Simulation summary

With HSE06-D3(BJ)//r2SCAN+rVV10, we obtain for the reaction P2(g) → P2* (adsorption of a growth species) on clean InAs(001)-(2×4)β2 (2.96 nm² cell) (remark: not checked against measurements) an adsorption energy (negative if bound) of -1.32 eV.